Computed values

MgNi2Sb (space group Fm-3m) by PBEsol -> compression modulus 128 GPa
HfTaAl6 (space group P4/mmm) by PBEsol -> compression modulus 124 GPa
Ag2HgSe2 (space group C2/m) by r2SCAN+rVV10 -> compression modulus 30 GPa
HgTe (space group F-43m) by r2SCAN -> compression modulus 40 GPa [experiment: bulk modulus 43 GPa (zincblende)]
Sc2ZrN2 (space group Immm) by r2SCAN -> compression modulus 163 GPa
HgTeSe2 (space group C2/m) by r2SCAN+rVV10 -> compression modulus 34 GPa
Zr10ReSb5 (space group I422) by r2SCAN -> compression modulus 121 GPa
BaPd4P2 (space group Cmmm) by r2SCAN -> compression modulus 81 GPa
LiEu4B3N6 (space group Im-3m) by r2SCAN -> compression modulus 82 GPa
CdSnSbP (space group I2_12_12_1) by r2SCAN+rVV10 -> compression modulus 53 GPa
HfRhGa2 (space group I4mm) by r2SCAN -> compression modulus 156 GPa
Li5GaGe2O8 (space group P2_1) by r2SCAN -> compression modulus 75 GPa
beta-LiAl by r2SCAN -> compression modulus 50 GPa
Ho2Co2Ga (space group Immm) by r2SCAN -> compression modulus 92 GPa
Sc3AsTe3 (space group I4_132) by r2SCAN+rVV10 -> compression modulus 52 GPa
Ca4TeS3 (space group Pm-3m) by r2SCAN -> compression modulus 53 GPa
HfNi2Si2 (space group I4/mmm) by r2SCAN -> compression modulus 190 GPa
PtTiO4 (space group I4_1md) by r2SCAN -> compression modulus 247 GPa
Hg7Cd8AuTe8Se8 (space group P1) by r2SCAN+rVV10 -> compression modulus 48 GPa
ordered Hf0.25Ti0.75 (space group P6/mmm) by r2SCAN+rVV10 -> compression modulus 105 GPa
Cu3Ga2(SeO3)6 (space group P2_1/c) by r2SCAN -> compression modulus 61 GPa
AgSb2F12 (space group P-1) by r2SCAN+rVV10 -> compression modulus 24 GPa
CeCr2Al20 (space group Fd-3m) by r2SCAN -> compression modulus 93 GPa
Li2CdCl4 (space group Imma) by r2SCAN+rVV10 -> compression modulus 33 GPa